Calculated properties

formula & space group & functional & net spin moment [μ_B/atom] \\
\hline
Rb2MnS2 & Ibam & r2SCAN meta-GGA & 0.00 \\